Li$_{2}$AgAuP$_{4}$ (P1) was studied in PBEsol, where its lattice constant a equals 5.360 Å, its lattice constant b equals 5.644 Å, its lattice constant c equals 5.667 Å, its density equals 5.388 g/cm³ and its mean distance to the nearest neighbour equals 2.337 Å.